Simulation summary

Compound; Symmetry; System; Method; Remark; Result
AlAs; F-43m; Si on As's site at the As core of the 30° Shockley partial, Burgers vector 1/6⟨112⟩, line along ⟨110⟩, glide plane (111), core structure: glide set, with its core atoms paired along the line, one defect per 16.1 Å of line; HSE06 on r2SCAN geometries; "the same calculation in r2SCAN missed its lab check in Si; includes the potential of a charged line, which depends on the cell"; "defect–dislocation binding energy at E_F = E_V + 0.68 eV, positive for attraction 0.89 eV; defect–dislocation binding energy at E_F = E_V + 1.34 eV, positive for attraction 0.89 eV"
rock-salt MgO; -; Cd incorporated on the Mg sublattice, total spin moment of 1 μB in the +1 charge state and 0 μB in the 0 charge state; r2SCAN + one-dimensional multiphonon theory with HSE06 coupling; "one charge would lose its carrier to a band; from an extrapolated curve; such values missed their lab check badly, and real capture can be far faster"; σ_p(T = 300 K) for direct multiphonon capture of a hole at a defect of charge 0 2.8e-20 cm²